First-principles data

At the PBEsol level, eta-Mn3N2 (space group I4/mmm) (spins alternating (100) planes) shows a magnetic moment of 0.00 μB per atom.
At the r2SCAN level, FeCuC5N6O (space group I4mm) (+0.8% biaxial strain in the (110) plane) shows a magnetic moment of 0.07 μB per atom.
At the r2SCAN level, SnVF5 (space group #71) (FM state) shows a magnetic moment of 0.29 μB per atom.
At the HSE06 level, Ba2CoZnO2S2 (space group #156) (under biaxial strain of +3.6% in the (0001) plane, other dimensions fixed) shows a magnetic moment of 0.38 μB per atom.